DFT results

Within PBEsol on r2SCAN geometries, In migration by the vacancy mechanism in NbC [Fm-3m] (on C's site, paired with a vacancy of C) (remark: the same calculation in r2SCAN missed its lab check; the ideal crystal is unstable in this method) is found to have a diffusion activation energy at constant vacancy concentration of 2.81 eV.
Within DFT (r2SCAN), B on C's site next to interstitial H in 3C-SiC [F-43m] (3C polytype, charge 0, C2v symmetry, atom: the defect's H, with 1 B and 2 Si as neighbours) is found to have a highest single-atom vibrational wavenumber with all other atoms frozen of 2487 cm^-1, an Einstein wavenumber along the intermediate principal axis (all other atoms fixed) of 1522 cm^-1 and an Einstein wavenumber along the softest principal axis (all other atoms fixed) of 326 cm^-1.
Within r2SCAN+rVV10, SiH3(NiPr2) on amorphous HfO2 bearing 6.7 nm⁻² F (adsorbed without dissociation, 0.84/nm²) (remark: one small patch, and a learned potential made the glass; the surface is metastable, as it has a lower form) is found to have an E_def(surface) of 0.44 eV, an adsorbate contribution to the deformation energy of 0.48 eV, an E_int between the deformed adsorbate and surface of -2.12 eV and a nonlocal correlation contribution to the adsorption energy (dispersion) of -0.75 eV.
(CH3)2NNH2 adsorbed on NH-precovered Mo(110) with 10.7 NH per nm² (lateral cell area: 1.12 nm²) was studied in rev-vdW-DF2 (remark: this method missed its lab check on clean surfaces; it binds differently on the clean surface), where its E_ads − E_ads(clean surface), positive if weaker equals 1.15 eV.
An O atom (in C12H29O4Zr; bonded to C and Zr; one of 3 alike) of reacted Zr(OiPr)4 (turned into C12H29O4Zr (with H from the slab, on O)) on (101)-oriented α-cristobalite SiO2 with a single-silanol surface concentration of 4.9 × 10¹⁴ cm⁻² (at a coverage of 0.61/nm²) was studied in r2SCAN ΔSCF on r2SCAN+rVV10 geometries (remark: its lab check passed, but had no case like this; other products may be lower), where its O 1s core-level binding energy (CLBE, from the surface's pre-adsorption vacuum level, aligned to one measured peak) equals 535.81 eV, its XPS chemical shift of O 1s from the substrate component equals -2.16 eV, its initial-state O 1s chemical shift referenced to the substrate signal equals -1.34 eV and its relaxation contribution to the O 1s chemical shift with respect to the substrate peak equals -0.82 eV.
Within DFT (r2SCAN), the Sn–vacancy pair moving on the Ag sublattice in cubic elemental silver [#225] (path: the lowest for long-range travel) is found to have a migration energy of 0.66 eV.
*HCOOH → *HCOO + *H on CH2CHCHCH2*-precovered Ru(0001), 2.0 CH2CHCHCH2* nm⁻² (lateral cell area: 1.02 nm²) was studied in optB88-vdW//rev-vdW-DF2 (remark: the same calculation in rev-vdW-DF2 missed its lab check on clean surfaces' barriers; any barrier to entering the layer is left out), where its transition-state energy relative to the gas-phase reactant equals -0.84 eV.
A Ta atom (in C16H41N4Ta; bonded to 4 N, and to O of the surface) of reacted Ta(NtBu)(NEt2)3 (turned into C16H41N4Ta (with H2 from the slab, on O)) on amorphous Al2O3 with 7.2 OH per nm² (coverage 0.45 per nm²) was studied in r2SCAN+rVV10 (remark: one small patch, and a learned potential made the glass; the surface is metastable, as it has a lower form; other products may be lower), where its minimum Ta–N bond length equals 1.80 Å, its max. Ta-N bond distance equals 2.32 Å, its d(Ta–O_surf) equals 1.97 Å and its z − z(top heavy atom of the adsorbate-free surface) equals 1.6 Å.
Within LC-ωPBE-D3(BJ)/SMD//B3LYP-D4, the aqueous-phase hydrolysis of the Si-O linkage by H3O⁺ in the Si(CH3)(OH)2-OSiH3 cluster representing a low-κ organosilicate dielectric (1 M etchant, 2 more waters treated explicitly, associative channel) (remark: this method missed its lab check; the change with temperature is unreliable; probably too high, as the hydronium must stay beside the bond) is found to have a per-bond log10 TST rate (rate in s⁻¹) for 1 M etchant at T = 80 °C of -1.9 and a per-bond log10 TST rate (rate in s⁻¹) for 1 M etchant at T = 160 °C of -0.8.
The etch step (*N)2Si(OH)2 + H2O(g) + NH3(g) → (*N)Si(OH)3 + *NH + NH3(g) (H2O breaking the Si-N back bond, with NH3 as the proton's relay; once the site has reacted with 1 H2O; the site also has a dative bond to *NH2) on β-Si3N4(0001) with a NH2 coverage of 6.0 nm⁻² and a NH coverage of 6.0 nm⁻² (A = 1.50 nm² per surface cell) was studied in HSE06-D3(BJ)//r2SCAN+rVV10 (remark: not checked against measurements), where its total binding energy of the two co-adsorbed molecules before reaction (negative if bound) equals -0.97 eV.
Within LAK on r2SCAN geometries, a metal with a share of the trapped electrons at an O vacancy holding one H (charge -1; with two electrons trapped on metals) in amorphous oxide of In and Ga in the atomic ratio 1:2 (remark: such values missed their lab check, which had only other elements; a learned potential made the glass; some sites may ionize in a larger cell; some sites aren't minima in HSE06; some sites include a lasting rearrangement of the glass; most sites are probably less stable than at charge +1) is found to have a mean magnitude of the ¹¹⁵In quadrupolar coupling constant C_Q over the 6 sites coordinated by 5 O of 256 MHz.
Within optB88-vdW//rev-vdW-DF2, the reaction SiH3Cl* → SiH3* + Cl* on Ru/Si-terminated CsCl-type RuSi(110) precovered with 14.4 Si per nm² (0.97 nm² cell) (remark: the same calculation in rev-vdW-DF2 missed its lab check on clean surfaces' barriers; it binds differently on the clean surface) is found to have a change in apparent activation energy relative to the clean surface, both measured from the gas phase of 1.18 eV.